DFT results

r2SCAN+rVV10 gives MoOCl₄ on fluorinated monoclinic HfO₂(-111) with 18.3 F/nm² (molecular adsorption, coverage 0.76 nm⁻²) (remark: not checked against measurements; the surface is metastable, as it has a lower form) an adsorption energy (negative if bound) of -0.77 eV.
r2SCAN+rVV10 gives Hf(MeCp)2Me(OMe) adsorbed on bare α-MoO3(010) (coverage 0.77 per nm², intact) (remark: not checked against measurements; electrons probably enter the slab's conduction band, so it's sensitive to the cell and method; at best metastable, as a reacted form is lower in r2SCAN+rVV10) an adsorption energy (negative if bound) of -0.92 eV.
r2SCAN+rVV10 gives SiCl4 adsorbed on bare bixbyite In2O3(111) (coverage 0.56 per nm², intact) (remark: not checked against measurements; at best metastable, as a reacted form is lower in r2SCAN+rVV10) an adsorption energy (negative if bound) of -0.73 eV.
optB88-vdW//rev-vdW-DF2 gives CH₃CCH on Si-terminated Mo₃Si(110) (remark: the same calculation in rev-vdW-DF2 missed its lab check) an adsorption energy (negative if bound) of -2.14 eV and a formation energy (against CH4(g) and H2(g)) of 2.63 eV.
rev-vdW-DF2 predicts that BH3 adsorbed on bare C54-TiSi2(001) (coverage 0.64 per nm², intact) (remark: not checked against measurements; the slab relaxes otherwise than in r2SCAN+rVV10; may include a relaxation of the slab itself; the thin slab distorts; counts from the monomer, though the vapour can be largely dimers; the surface is metastable, as it has a lower form; a bond of the surface opens) has an adsorption energy (negative if bound) of -2.10 eV.
vdW-DF2 predicts that hexafluorobutadiene adsorbed on Ru(0001), with a quarter layer of O in hcp hollows (2×2) (molecular adsorption, coverage 0.99 nm⁻²) (remark: not checked against measurements; at best metastable, as a reacted form is lower in r2SCAN+rVV10; a bond of the surface opens) has an adsorption energy (negative if bound) of -0.74 eV.
HSE06-D3//r2SCAN+rVV10 predicts that Si(100)-(2×1) with one Cl on each dimer atom and adsorbed MoO₂Cl₂ (molecular adsorption, coverage 0.85 nm⁻²) (remark: not checked against measurements; at best metastable, as a reacted form is lower in r2SCAN+rVV10) has an adsorption energy (negative if bound) of -0.41 eV.
RPBE-D3//r2SCAN+rVV10 predicts that Si(OEt)4 adsorbed on bare α-Al2O3(0001) (molecular adsorption, coverage 0.73 nm⁻²) (remark: not checked against measurements) has an adsorption energy (negative if bound) of -2.19 eV.
rev-vdW-DF2 predicts that Ni(111) with adsorbed cyclo-C(CHCH₃)CHCHCHCH (remark: this method missed its lab check) has an adsorption energy (negative if bound) of -2.83 eV and a formation energy (against CH4(g) and H2(g)) of 5.45 eV.
RPBE//rev-vdW-DF2 predicts that SiH₄ on (CH₃)₃CN-precovered Mo(110) (2.9 (CH₃)₃CN/nm²) (1.75 nm² surface supercell) (remark: the same calculation in rev-vdW-DF2 missed its lab check on clean surfaces; it may split as it lands) has an adsorption energy (negative if bound) of -1.16 eV.
rev-vdW-DF2 gives Hacac/Ir(111) (Hacac: acetylacetone (enol)) (remark: this method missed its lab check) an adsorption energy (negative if bound) of -1.50 eV and a formation energy (against CH4(g), H2O(g) and H2(g)) of 3.80 eV.
r2SCAN+rVV10 in VASP gives MoO₂Cl₂ adsorbed on the bare (0001) facet of Co (molecular adsorption, coverage 1.19 nm⁻²) (remark: this method missed its lab check; partly dissociated, with a bond stretched by over 18%; at best metastable, as a reacted form is lower in r2SCAN+rVV10) an adsorption energy (negative if bound) of -2.73 eV.
RPA+rSE@PBEsol//r2SCAN+rVV10 gives HfCl4 adsorbed on bare 4H-SiC(11-20) (coverage 0.93 per nm², intact) (remark: not checked against measurements) an adsorption energy (negative if bound) of -2.95 eV.
ωB97M-V//r2SCAN+rVV10 predicts that SiH2(NHtBu)2 adsorbed on α-cristobalite SiO2(101) with 4.9 single silanols per nm² (coverage 0.61 per nm², intact) (remark: the same calculation in r2SCAN+rVV10 missed its lab check) has an adsorption energy (negative if bound) of -1.11 eV.
RPBE//rev-vdW-DF2 gives CH3 adsorbed on Al/Ni-terminated NiAl(110) precovered with 8.5 CH3 per nm² (0.94 nm² surface supercell) (remark: the same calculation in rev-vdW-DF2 missed its lab check on clean surfaces) an adsorption energy (negative if bound) of 0.04 eV and a change in adsorption energy from the clean surface (positive if weaker) of 1.15 eV.
ωB97M-V//r2SCAN+rVV10 gives CoCp(CO)2 adsorbed on bare rutile SnO2(110) (molecular adsorption, coverage 0.78 nm⁻²) (remark: not checked against measurements; depends on the slab's thickness) an adsorption energy (negative if bound) of -1.64 eV.
HSE06-D3//r2SCAN+rVV10 gives SF₄ adsorbed on hydroxylated m-ZrO₂(-111), 4.5 bridging OH nm⁻² (molecular adsorption, coverage 0.75 nm⁻²) (remark: not checked against measurements; at best metastable, as a reacted form is lower in r2SCAN+rVV10) an adsorption energy (negative if bound) of -0.84 eV.
r2SCAN+rVV10 gives SiMe3(NHSiMe3) adsorbed on a free monolayer of h-BN (molecular adsorption, coverage 0.74 nm⁻²) (remark: not checked against measurements) an adsorption energy (negative if bound) of -0.50 eV.
r2SCAN+rVV10//rev-vdW-DF2 predicts that atomic I adsorbed on Ni/Si-terminated NiSi(111) precovered with 1.9 (Cp) per nm² (1.54 nm² surface supercell) (remark: the same calculation in rev-vdW-DF2 missed its lab check on clean surfaces) has an adsorption energy (negative if bound) of -3.08 eV.
RPBE-D3//r2SCAN+rVV10 gives SiMe2(NMe2)2 adsorbed on diamond(100)-(2×1), with one H on each dimer atom (molecular adsorption, coverage 0.99 nm⁻²) (remark: not checked against measurements) an adsorption energy (negative if bound) of -0.50 eV.
rev-vdW-DF2 gives Rh(acac)3(ads) on Rh(111) at a precoverage of 23.5 B nm⁻² (1.57 nm² cell, acac: acetylacetonate) (remark: this method missed its lab check on clean surfaces; the surface itself rearranges; the layer has a lower arrangement that the search missed; the search may have missed a lower arrangement of the layer) an adsorption energy (negative if bound) of -1.58 eV and a change in adsorption energy from the clean surface (positive if weaker) of 0.86 eV.
r2SCAN+rVV10 gives SiH₂I₂/Si₀.₅Ge₀.₅(100)-p(2×2), bare surface, buckled dimers (molecular adsorption, coverage 0.82 nm⁻²) (remark: this method missed its lab check; one random arrangement of the alloy; at best metastable, as a reacted form is lower in r2SCAN+rVV10) an adsorption energy (negative if bound) of -0.80 eV.
ωB97M-V//r2SCAN+rVV10 predicts that Ge(100)-(2×1) with one Cl on each dimer atom and adsorbed PH₃ (molecular adsorption, coverage 0.78 nm⁻²) (remark: not checked against measurements) has an adsorption energy (negative if bound) of -0.16 eV.
rev-vdW-DF2 predicts that C2H4 adsorbed on Co/Si-terminated CoSi2(110) (remark: this method missed its lab check) has an adsorption energy (negative if bound) of -1.42 eV and a formation energy (against CH4(g) and H2(g)) of 0.93 eV.